First-principles data

According to PET-MAD-S 1.6 (machine-learned potential), CsSrBr2Cl (Pm) (remark: doubtful: the cell and its end members may not have kept one structure) has an energy of mixing from CsSrCl3 and CsSrBr3 in the Cm structure of 0.061 meV/atom.